Computed values

Ge5SiN8 (space group I-4, No. 82) (-1% biaxial strain parallel to (001)) was studied in LAK (remark: doubtful), where its directionally averaged hole effective mass (harmonic mean) equals 1.493 m_0.

Within TPSS, cesium titanium(IV) chloride (Cs2TiCl6) (space group Fm-3m, No. 225) (under 4 GPa pressure) (remark: doubtful) is found to have a directionally averaged hole effective mass (harmonic mean) of 1.524 m_0.